First-principles data

[ωB97M-V/SMD//B3LYP-D4 with no outer waters] [Ge(HO2)(OH)4]⁻ anion in water, trigonal bipyramidal, singlet, ligand bound by 1 O, protonated at O; ligand, in any protonation state: peroxide: Wiberg bond order from Ge to the ligand's O = 0.50, lowest Wiberg bond order from Ge to hydroxide = 0.62, highest Wiberg bond order from Ge to hydroxide = 0.70
[ωB97M-V/SMD//B3LYP-D4 with no outer waters] aqueous [Ge(HO2)(OH)3(H2O)] complex, trigonal bipyramidal, singlet, ligand bound by 1 O, protonated at O; ligand, in any protonation state: peroxide: Wiberg bond order from Ge to the ligand's O = 0.61, lowest Wiberg bond order from Ge to hydroxide = 0.75, highest Wiberg bond order from Ge to hydroxide = 0.76, Wiberg bond order from Ge to water = 0.24